compound, system, functional, remark, ¹⁷O quadrupole coupling constant (C_Q) [MHz]
non-crystalline InGaZnO₄ formed by cooling at 3 kelvin per picosecond, "O atom (bonded to 1 In, 1 Ga and 2 Zn; 2.94 Å from the defect) at an O vacancy (charge 0; the missing O was bonded to 2 Ga and 1 Zn; nearest metals Zn at 1.4 Å, Ga at 1.6 Å, Ga at 2.6 Å, Ga at 3.2 Å and Zn at 3.5 Å)", LAK on r²SCAN geometries, such values missed their lab check; a learned potential made the glass, -2.25